MACE-MPA-0+D3(BJ) (machine-learned potential) run on BaZrO3 in I4/mcm, (100) surface, 9.0 Å film finished: E_surf = 1.38 J m⁻²
optB88-vdW run on InGaS3 in #8, titanium dopant on a gallium site (Ti(Ga)), 25% Ti finished: total spin moment m_s of the cell = 0.950 μB, largest atomic spin magnetic moment = 0.670 μB
GGA-PBE run on ThCr2Si2-type BaPd2As2(100) surface, 9.0 Å film finished: mean distance to the closest neighbouring atom = 2.661 angstrom, slab thickness between the outermost nuclei = 7.098 angstrom, shortest interatomic distance = 2.513 angstrom
r2SCAN+D3(BJ)-ATM run on Hg6Se5Te in #156, neutral missing mercury atom (V(Hg)) (site 5 of 6), 36-atom cell, from the pure elements (remark: doubtful: it includes the strain energy of another functional's geometry) finished: ΔE_f = 2.28 eV
GGA-PBEsol run on Cu3Al(010) surface in #11, 8.1 Å film finished: E_surf = 1.74 J m⁻²
GGA-PBE run on MgAl4(10-11) surface in #166, 5.0 Å film finished: workfunction = 4.01 eV
MACE-MPA-0 (machine-learned potential) run on wurtzite MgTe in P63mc, (11-20) surface, 11.4 Å film finished: E_surf = 0.29 J m⁻²
GGA-PBEsol run on HfSiC2 in P3m1, (11-20) surface, 8.3 Å film (remark: doubtful: it includes the strain energy of another functional's geometry) finished: E_surf = 1.63 J m⁻²
r²SCAN run on Al2PSb(11-20) surface in #156, 10.2 Å film finished: electron affinity χ = 3.88 eV
PBE+D3(BJ) run on SnMgO2 in #11 finished: calculated largest gap near E_F = 1.746 eV, calculated energy of the lowest unoccupied state relative to the highest occupied state = 1.746 eV
r²SCAN run on tetragonal zircon bismuth vanadium tetraoxide(110) surface, 10.3 Å film finished: E_surf = 0.58 J m⁻²
r²SCAN run on SrAlGe in #187 finished: density of states within about 0.2 eV of the Fermi energy = 0.385 states/eV per atom, average Fermi velocity = 6.253 10⁵ m/s